Zn₄Se₃S (P4̄3m, cubic) | PBE | heat of formation: -0.73 eV/atom
HfVWC₂ (R3m, rhombohedral) | r2SCAN+SOC (remark: doubtful: it includes the strain energy of another functional's geometry) | heat of formation: -0.51 eV/atom
AgNi (P3̄m1, trigonal) | PET-OMat-S (machine-learned potential) | heat of formation: 0.22 eV/atom
CsK₂P (Fm3̄m, cubic) | WC | heat of formation: -0.20 eV/atom
AgCu2Al (P-6m2) | r2SCAN | heat of formation: 0.22 eV/atom
IrCu₂Al₃ (P4/mmm, tetragonal) | r2SCAN (remark: doubtful: it includes the strain energy of another functional's geometry) | heat of formation: -0.49 eV/atom
Ta₂RhCu (I4/mmm, tetragonal) | SevenNet-0 (machine-learned potential) | heat of formation: -0.11 eV/atom
TaAl (P4/mmm, tetragonal) | MACE-MPA-0 (machine-learned potential) | heat of formation: -0.22 eV/atom [observed: TaAl (phase not stated): formation enthalpy -19.2 kcal/mol (298 K)]